Within r2SCAN+rVV10, NiSi3P4 (space group P-43m, #215) is found to have a total magnetic moment per atom of 0.00 μB per atom.
Within DFT-r2SCAN, RaHCl (space group P4/nmm, #129) is found to have a total magnetic moment per atom of 0.00 μB per atom.
Within DFT-r2SCAN, ordered Rb0.5Na0.5NbO3 (space group Pm, #6) is found to have a total magnetic moment per atom of 0.00 μB per atom.
LiAlTe2O6 (space group P3m1, #156) was studied in DFT-PBEsol, where its total magnetic moment per atom equals 0.00 μB per atom.
Within r2SCAN+rVV10, Na2BeI4 (space group Pnma) is found to have a total magnetic moment per atom of 0.00 μB per atom.
CsCl3 (space group Pnma, #62) was studied in r2SCAN+rVV10, where its total magnetic moment per atom equals 0.00 μB per atom.
Y2Br2Cl (space group C2/m, #12) was studied in HSE06+D3, where its total magnetic moment per atom equals 0.00 μB per atom.
Sn5Nb3Cs2I (space group P-6m2, #187) was studied in DFT-r2SCAN (remark: the magnetic order is undecided), where its total magnetic moment per atom equals 0.05 μB per atom.
Within DFT-r2SCAN, ScB2C2 (space group Pmc21) is found to have a total magnetic moment per atom of 0.00 μB per atom.
MgZn2-type Os2Sc was studied in DFT-r2SCAN, where its total magnetic moment per atom equals 0.00 μB per atom.
Within DFT-r2SCAN, ZrNb7 (space group P4/mmm) is found to have a total magnetic moment per atom of 0.00 μB per atom.
Within DFT-r2SCAN, ordered Cs0.5Rb0.5Br3 (space group R-3m, #166) is found to have a total magnetic moment per atom of 0.00 μB per atom.
MgCd(SeCN)4 (space group P-1) was studied in DFT-r2SCAN, where its total magnetic moment per atom equals 0.00 μB per atom.
Within r2SCAN+rVV10, Tl2BH4Br (space group R3m, #160) is found to have a total magnetic moment per atom of 0.00 μB per atom.
Mg2NbN3 (space group Cm) was studied in DFT-r2SCAN, where its total magnetic moment per atom equals 0.00 μB per atom.
Within DFT-r2SCAN, AgCs2ClF8 (space group Immm, #71) is found to have a total magnetic moment per atom of 0.00 μB per atom.